First-principles data

compound & symmetry & case & functional & result \\
\hline
orthorhombic silver aluminate & - & Be incorporated on the Al sublattice & the study of a defect (r2SCAN, against HSE06's band edges) & dopant formation energy at mid-gap 1.37 eV \\
Li2Ni5O6 & P-3m1 & - & a learned potential, on slabs that it relaxed and DFT didn't & area-weighted surface energy of the Wulff shape (MLIP-relaxed slabs, no DFT relaxation) 0.57 J/m2; area fraction of the dominant facet family in the Wulff shape (MLIP-relaxed slabs, no DFT relaxation) 70 %; Wulff shape flatness (MLIP-relaxed slabs, no DFT relaxation) 5.58; Wulff shape elongation (MLIP-relaxed slabs, no DFT relaxation) 1; Wulff particle sphericity Ψ (surface slabs relaxed by a machine-learning force field, not DFT) 0.56 \\
MnFeOsIr$_{2}$ & I4mm & - & DFT-r2SCAN & mass density 16.83 g cm⁻³; decomposition energy ΔE$_{d}$ (compound minus competing phases) 117 meV/atom; cohesive energy (E$_{coh}$) 6.20 eV per atom; D(E$_{F}$) 0.72 per eV per atom \\
NaTaO3 & R-3c & - & DFT-r2SCAN & magnetization M 0.00 μB per atom \\